DFT results

thermal Ru ALD on Ru(0001) using Ru(C₆H₆)(TMM) followed by N₂O, doses: 10 Pa for 2 s then 100 Pa for 10 s, with 5 s purges, tmm: trimethylenemethane by a mean-field microkinetic model on r2SCAN+rVV10//rev-vdW-DF2 (worse than guessing on published processes) (remark: this model missed its lab check; the model has no sink for the precursor's carbon, so any that stays limits growth; no sign that the precursor is stable) => upper temperature limit of the ALD window (scanned from 50 to 400 °C) 400 °C
thermal ALD of Rh on Rh(111) from Rh(MeCp)(chd), then H2, doses: 10 Pa for 2 s then 100 Pa for 10 s, with 5 s purges, chd: 1,3-cyclohexadiene by a mean-field microkinetic model on rev-vdW-DF2 (worse than guessing on published processes) (remark: this model missed its lab check; the model has no sink for the precursor's carbon, so any that stays limits growth; no sign that the precursor is stable; the precursor may go on decomposing, so the real window may end far lower; the film may be impure) => upper temperature limit of the ALD window (scanned from 50 to 400 °C) 400 °C